Simulation summary

crystal, space group, theory, E_f [eV atom⁻¹]
LiTmTe2, I-42d, r²SCAN+rVV10, -1.3